First-principles data

Task: estimate the DFT-PBEsol result for monoclinic ordered Au$_4$AgIn$_{0.5}$Ga$_{0.5}$ in C2/m (Immm ordering).
Answer: lattice constant a 8.171 Å, lattice constant b 8.380 Å, lattice constant c 6.336 Å, density 15.96 g/cm³ and mean distance to the nearest neighbour 2.830 Å

Q: What does DFT-r2SCAN give for tetragonal NiCo$_2$Fe$_5$ in I4/mmm (+1% equibiaxial strain in (001))?
A: The lattice constant a is 5.740 Å, the lattice constant c is 5.629 Å, the density is 8.161 g/cm³, the mean distance to the nearest neighbour is 2.470 Å, the shortest distance from Ni to its first shell of neighbours is 2.470 Å and the longest distance from Ni to its first shell of neighbours is 2.470 Å.